{"compound": "tetragonal Ti2CrIn", "space_group": "P4/mmm", "method": "DFT (r2SCAN)", "number of 5p electrons per indium atom in filled states": 2.5, "EF-referenced center of mass of the occupied In 5p partial DOS [eV]": -2.94}
{"compound": "monoclinic Pt2Cu3Zn", "space_group": "P21/m", "method": "DFT (r2SCAN)", "number of 5d electrons per platinum atom in filled states": 9.3, "EF-referenced center of mass of the occupied Pt 5d partial DOS [eV]": -3.28, "number of 3d electrons per copper atom in filled states": 9.8, "EF-referenced center of mass of the occupied Cu 3d partial DOS [eV]": -2.73, "number of 3d electrons per zinc atom in filled states": 10, "EF-referenced center of mass of the occupied Zn 3d partial DOS [eV]": -7.45}
{"compound": "monoclinic BaLaF5", "space_group": "C2/c", "method": "DFT (r2SCAN)", "number of 2p electrons per fluorine atom in filled states": 5.7, "barycentre of the filled part of the F 2p band referenced to the valence band edge Ev [eV]": -0.96}
{"compound": "tetragonal LaRh2SnGe", "space_group": "P4/nmm", "method": "DFT (r2SCAN)", "number of 5s electrons per tin atom in filled states": 1.3, "EF-referenced center of mass of the occupied Sn 5s partial DOS [eV]": -7.93, "number of 5p electrons per tin atom in filled states": 2.6, "EF-referenced center of mass of the occupied Sn 5p partial DOS [eV]": -3.37, "number of 4s electrons per germanium atom in filled states": 1.4, "EF-referenced center of mass of the occupied Ge 4s partial DOS [eV]": -9.27}
{"compound": "tetragonal Y12Al7Ge", "space_group": "I4/mcm", "method": "DFT (r2SCAN)", "number of 4p electrons per germanium atom in filled states": 3.1, "EF-referenced center of mass of the occupied Ge 4p partial DOS [eV]": -2.11}
{"compound": "LaSb2O6", "space_group": "P-31m", "method": "DFT (r2SCAN)", "number of 5d electrons per lanthanum atom in filled states": 1.0, "EF-referenced center of mass of the occupied La 5d partial DOS [eV]": -6.29, "number of 4f electrons per lanthanum atom in filled states": 0.2, "EF-referenced center of mass of the occupied La 4f partial DOS [eV]": -4.79, "number of 5s electrons per antimony atom in filled states": 1.0, "EF-referenced center of mass of the occupied Sb 5s partial DOS [eV]": -10.01}
{"compound": "monoclinic Cd2ScNbO6", "space_group": "P21/c", "method": "DFT (r2SCAN)", "number of 4d electrons per cadmium atom in filled states": 10, "barycentre of the filled part of the Cd 4d band referenced to the valence band edge Ev [eV]": -6.33, "number of 3d electrons per scandium atom in filled states": 1.2, "barycentre of the filled part of the Sc 3d band referenced to the valence band edge Ev [eV]": -2.58, "number of 4d electrons per niobium atom in filled states": 2.5, "barycentre of the filled part of the Nb 4d band referenced to the valence band edge Ev [eV]": -3.52}
{"compound": "rhombohedral CaOsF6", "space_group": "R-3", "method": "DFT (r2SCAN)", "number of 5d electrons per osmium atom in filled states": 5.4, "barycentre of the filled part of the Os 5d band referenced to the valence band edge Ev [eV]": -4.04, "number of 2p electrons per fluorine atom in filled states": 5.6, "barycentre of the filled part of the F 2p band referenced to the valence band edge Ev [eV]": -5.77}
{"compound": "CaNi", "space_group": "R-3m", "method": "r²SCAN+rVV10", "number of 3d electrons per nickel atom in filled states": 9.0, "EF-referenced center of mass of the occupied Ni 3d partial DOS [eV]": -1.90}
{"compound": "orthorhombic Cs2InNpBr6", "space_group": "Pmmn", "method": "r²SCAN+U", "number of 5f electrons per neptunium atom in filled states": 4.2, "barycentre of the filled part of the Np 5f band referenced to the valence band edge Ev [eV]": -0.59, "number of 4p electrons per bromine atom in filled states": 5.5, "barycentre of the filled part of the Br 4p band referenced to the valence band edge Ev [eV]": -2.72}
{"compound": "tetragonal Zr2TiAgC", "space_group": "P4/mmm", "method": "DFT (r2SCAN)", "number of 4d electrons per zirconium atom in filled states": 3.0, "EF-referenced center of mass of the occupied Zr 4d partial DOS [eV]": -2.06, "number of 3d electrons per titanium atom in filled states": 2.7, "EF-referenced center of mass of the occupied Ti 3d partial DOS [eV]": -1.68, "number of 4d electrons per silver atom in filled states": 9.7, "EF-referenced center of mass of the occupied Ag 4d partial DOS [eV]": -4.81}
{"compound": "tetragonal La5Ga3", "space_group": "P4/ncc", "method": "DFT (r2SCAN)", "number of 5d electrons per lanthanum atom in filled states": 2.1, "EF-referenced center of mass of the occupied La 5d partial DOS [eV]": -1.32, "number of 4f electrons per lanthanum atom in filled states": 0.1, "EF-referenced center of mass of the occupied La 4f partial DOS [eV]": -0.81, "number of 4s electrons per gallium atom in filled states": 1.2, "EF-referenced center of mass of the occupied Ga 4s partial DOS [eV]": -5.77}
{"compound": "monoclinic ordered In0.5Ga0.5F2", "space_group": "C2/c", "method": "DFT (r2SCAN)", "number of 4p electrons per gallium atom in filled states": 0.6, "barycentre of the filled part of the Ga 4p band referenced to the valence band edge Ev [eV]": -6.36, "number of 2p electrons per fluorine atom in filled states": 5.5, "barycentre of the filled part of the F 2p band referenced to the valence band edge Ev [eV]": -5.05}
{"compound": "monoclinic Rb2KSbCl6", "space_group": "P21/c", "method": "r²SCAN+rVV10", "number of 4p electrons per rubidium atom in filled states": 6.0, "barycentre of the filled part of the Rb 4p band referenced to the valence band edge Ev [eV]": -9.46, "number of 3p electrons per potassium atom in filled states": 6.0, "barycentre of the filled part of the K 3p band referenced to the valence band edge Ev [eV]": -12.16, "number of 5s electrons per antimony atom in filled states": 2.0, "barycentre of the filled part of the Sb 5s band referenced to the valence band edge Ev [eV]": -6.87}
{"compound": "monoclinic NaHg2GaF8", "space_group": "P2/m", "method": "DFT (r2SCAN)", "number of 5d electrons per mercury atom in filled states": 9.9, "barycentre of the filled part of the Hg 5d band referenced to the valence band edge Ev [eV]": -3.57, "number of 4s electrons per gallium atom in filled states": 0.4, "barycentre of the filled part of the Ga 4s band referenced to the valence band edge Ev [eV]": -5.91, "number of 4p electrons per gallium atom in filled states": 0.5, "barycentre of the filled part of the Ga 4p band referenced to the valence band edge Ev [eV]": -3.70}
{"compound": "La2IrGe2", "space_group": "C2/m", "method": "DFT (r2SCAN)", "number of 5d electrons per lanthanum atom in filled states": 2.1, "EF-referenced center of mass of the occupied La 5d partial DOS [eV]": -2.24, "number of 4f electrons per lanthanum atom in filled states": 0.2, "EF-referenced center of mass of the occupied La 4f partial DOS [eV]": -1.64, "number of 5d electrons per iridium atom in filled states": 8.0, "EF-referenced center of mass of the occupied Ir 5d partial DOS [eV]": -2.64}